We ran DFT-r2SCAN on an O atom (bonded to 2 In and 1 Ga; 3.17 Å from the defect) at interstitial H (charge -1; as a hydroxyl; nearest metals Zn at 2.5 Å, In at 2.5 Å, In at 2.6 Å, Zn at 2.6 Å and In at 3.6 Å) in amorphous InGaZnO4 with a low mass density of 5.24 g cm⁻³ (remark: such values missed their lab check; a learned potential made the glass; metals trap two of the electrons, and in HSE06 such forms are almost never as stable as charge +1; includes a lasting rearrangement of the glass) and found that its ¹⁷O QCC (C_Q) is 4.79 MHz and its asymmetry parameter η of the electric field gradient tensor is 0.45.